Simulation summary

At the PET-OMat-S (machine-learned potential) level, tetragonal Br5ClCrCs2 (space group I4mm, tetragonal) (ε_biax = -1.2% in the (001) plane) shows an energy relative to the unstrained cell of 0.329 meV/atom and a mean in-plane stress, positive in tension of -0.129 GPa. At the PBEsol level, cubic W-Au compound W3Au (space group Pm-3n, cubic) (+1.6% axial strain along [111] at fixed cross-section) shows an energy relative to the unstrained cell of 4.185 meV/atom and a uniaxial stress, positive in tension of 5.297 GPa. At the EAM (force field) level, C14 Laves phase Co2Ta ((0001)-plane biaxial strain: +1%, cell clamped out of plane) shows an energy relative to the unstrained cell of 3.429 meV/atom and a mean in-plane stress, positive in tension of 4.114 GPa. According to SevenNet-l3i5 (machine-learned potential), trigonal Ti-Nb-Ni-Zn compound TiNbNi2Zn2 (space group P-3m1, trigonal) (ε_biax = +1.5% in the (0001) plane) has an energy relative to the unstrained cell of 5.360 meV/atom and a mean in-plane stress, positive in tension of 4.119 GPa. At the r2SCAN+D3(BJ) level, monoclinic ZrTiS4 (zirconium titanium sulfide) (space group P2/m, monoclinic) ((100)-plane biaxial strain: +3%, cell clamped out of plane) shows an energy relative to the unstrained cell of 19.17 meV/atom and a mean in-plane stress, positive in tension of 4.800 GPa. At the SevenNet-0 (machine-learned potential) level, rhombohedral Al3Ga4P3Sb4 (space group R3m, rhombohedral) (ε_biax = -1.6% in the (0001) plane) shows an energy relative to the unstrained cell of 3.579 meV/atom and a mean in-plane stress, positive in tension of -1.424 GPa. At the r2SCAN level, V2MoSn (space group Ama2) (-0.75% biaxial strain in the (010) plane) shows an energy relative to the unstrained cell of 1.774 meV/atom and a mean in-plane stress, positive in tension of -2.330 GPa. According to MACE-MPA-0 (machine-learned potential), orthorhombic Al6Mn (shear strain of +1.2% between the [001] and [100] directions) has an energy relative to the unstrained cell of 0.223 meV/atom and a shear stress of 0.398 GPa. At the PET-OMat-S (machine-learned potential) level, Y2Ru2O7 (space group Fd-3m) (-0.5% uniaxial strain along [001]) shows an energy relative to the unstrained cell of 0.202 meV/atom and a uniaxial stress, positive in tension of -1.125 GPa. At the r2SCAN level, tetragonal Cs2ScI5 (cesium scandium iodide) (space group P4/mmm, tetragonal) (uniaxial [001] strain of +0.75%) shows an energy relative to the unstrained cell of 0.229 meV/atom and a uniaxial stress, positive in tension of 0.219 GPa. According to EAM (force field), Ag5Au2 (space group I4/mmm) (-2% biaxial strain in the (100) plane) has an energy relative to the unstrained cell of 6.896 meV/atom and a mean in-plane stress, positive in tension of -3.275 GPa. According to r2SCAN+D3(BJ), ScO2 (space group C2/m) (-2.4% biaxial strain in the (001) plane) has an energy relative to the unstrained cell of 13.14 meV/atom and a mean in-plane stress, positive in tension of -8.738 GPa. At the WC level, MgZn2O3 (space group P-3m1) (+1.6% biaxial strain in the (0001) plane, other dimensions held) shows an energy relative to the unstrained cell of 6.008 meV/atom and a mean in-plane stress, positive in tension of 6.339 GPa. According to PET-OMat-S+D3(BJ) (machine-learned potential), rhombohedral Al3In5P4Sb4 (space group R3m, rhombohedral) ((0001)-plane biaxial strain: +1.6%, cell clamped out of plane) has an energy relative to the unstrained cell of 5.437 meV/atom and a mean in-plane stress, positive in tension of 1.888 GPa. According to r2SCAN+rVV10, rhombohedral As2GeTe4 (space group R-3m, rhombohedral) (+2% axial strain along [11-20] at fixed cross-section) has an energy relative to the unstrained cell of 3.195 meV/atom and a uniaxial stress, positive in tension of 1.845 GPa. At the rigid-ion Morse (force field) level, monoclinic MgZnO2 (magnesium zinc oxide) (space group Cm, monoclinic) ((001)-plane biaxial strain: +1.6%, cell clamped out of plane) shows an energy relative to the unstrained cell of 5.216 meV/atom and a mean in-plane stress, positive in tension of 4.291 GPa. According to r2SCAN, cubic Hf-W-Mn compound HfWMn4 (space group F-43m, cubic) (uniaxial [111] strain of +1.5%) has an energy relative to the unstrained cell of 2.483 meV/atom and a uniaxial stress, positive in tension of 4.082 GPa. According to PBEsol, HgZn3S2Se2 (space group R3m) (+2% biaxial strain in the (0001) plane, other dimensions held) has an energy relative to the unstrained cell of 7.236 meV/atom and a mean in-plane stress, positive in tension of 2.642 GPa. At the PET-MAD-S 1.6 (machine-learned potential) level, Ta2Co (space group I4/mcm) (-2% biaxial strain in the (110) plane) shows an energy relative to the unstrained cell of 10.59 meV/atom and a mean in-plane stress, positive in tension of -5.611 GPa. At the r2SCAN level, B2AsBi (space group R3m) (+1% uniaxial strain along [11-20]) shows an energy relative to the unstrained cell of 1.095 meV/atom and a uniaxial stress, positive in tension of 2.032 GPa. At the SevenNet-0 (machine-learned potential) level, hexagonal Ti-Co compound TiCo7 (space group P-6m2, hexagonal) ((0001)-plane biaxial strain: +1.5%, cell clamped out of plane) shows an energy relative to the unstrained cell of 6.027 meV/atom and a mean in-plane stress, positive in tension of 5.504 GPa. According to optPBE-vdW, In6TeSe2S3 (space group P3m1) (-1% uniaxial strain along [11-20]) has an energy relative to the unstrained cell of 0.502 meV/atom and a uniaxial stress, positive in tension of -0.522 GPa. According to PET-OMAD-S (machine-learned potential), hexagonal MoGe2 (molybdenum germanide) (space group P6222, hexagonal) (ε_biax = +1.5% in the (0001) plane) has an energy relative to the unstrained cell of 5.940 meV/atom and a mean in-plane stress, positive in tension of 4.162 GPa. At the EAM (force field) level, sigma-phase AlTa2 (ε_biax = +2.4% in the (110) plane) shows an energy relative to the unstrained cell of 13.68 meV/atom and a mean in-plane stress, positive in tension of 4.984 GPa. According to PET-OMat-S+D3(BJ) (machine-learned potential), Ti3PtS8 (space group R-3m) (+4.5% biaxial strain in the (0001) plane) has an energy relative to the unstrained cell of 28.32 meV/atom and a mean in-plane stress, positive in tension of 5.191 GPa. At the r2SCAN level, Na2ZnBr4 (space group Cmmm) (-1% biaxial strain in the (001) plane) shows an energy relative to the unstrained cell of 0.805 meV/atom and a mean in-plane stress, positive in tension of -0.371 GPa. According to CHGNet 0.3.0 (machine-learned potential), FeCoPdNi (space group P2/m) (+1% biaxial strain in the (001) plane) has an energy relative to the unstrained cell of 1.771 meV/atom and a mean in-plane stress, positive in tension of 2.239 GPa. At the r2SCAN+D3(BJ) level, rhombohedral Sb2Se2Te (space group R-3m, rhombohedral) (uniaxial [0001] strain of -2%) shows an energy relative to the unstrained cell of 1.145 meV/atom and a uniaxial stress, positive in tension of -0.652 GPa. According to PET-OMat-S (machine-learned potential), bcc Nb (shear strain of +5.4% between the [110] and [001] directions) has an energy relative to the unstrained cell of -0.508 meV/atom and a shear stress of 0.102 GPa. According to rev-vdW-DF2, trigonal Sb2Te3 (space group P-3m1, trigonal) (uniaxial [1-100] strain of +1%) has an energy relative to the unstrained cell of 0.503 meV/atom and a uniaxial stress, positive in tension of 0.498 GPa. At the PBEsol level, monoclinic Pb5HgSe6 (lead mercury selenide) (space group C2/m, monoclinic) (ε_biax = -0.75% in the (001) plane) shows an energy relative to the unstrained cell of 0.633 meV/atom and a mean in-plane stress, positive in tension of -0.478 GPa. At the SevenNet-l3i5 (machine-learned potential) level, cubic Y2Zr2O7 (yttrium zirconium oxide) (space group Fd-3m, cubic) (+3.6% axial strain along [001] at fixed cross-section) shows an energy relative to the unstrained cell of 15.79 meV/atom and a uniaxial stress, positive in tension of 10.22 GPa.